DFT results

HSE predicts that Sc on Hf's site next to Si on Hf's site in HfO2 [Pca21] (charge -2, spin 1/2, about C1 symmetry, nucleus: Sc with 7 O at 2.13 to 2.35 Å, part of the defect, 3.25 Å from the atom with the most spin) (remark: transition-metal guests' couplings missed their lab check; the electron may be partly the host's own) has an isotropic ⁴⁵Sc hyperfine coupling constant A_iso of 6.28 MHz and a (A∥ − a_iso)/2 for the ⁴⁵Sc nucleus of 1.23 MHz.